DFT results

CoKO2 (space group P2_1); r2SCAN+U; ΔH_f -1.4 eV per atom
Sc4S6O23 (space group P1); G0W0 with the Bethe-Salpeter equation (from r2SCAN); theoretical E_g^opt (G0W0+BSE) 5.89 eV; energy of the lowest-lying direct excitonic state at the G₀W₀+BSE level 5.89 eV; theoretical exciton binding energy E_b accounted for in the optical band gap 1.58 eV
ScRbO2 (space group P-6m2); DFT-HSE06; theoretical direct band gap 4.68 eV; density ρ 4.65 g/cm³
CuKF4 (space group C2/m); DFT-HSE06; volume 15 Å3/atom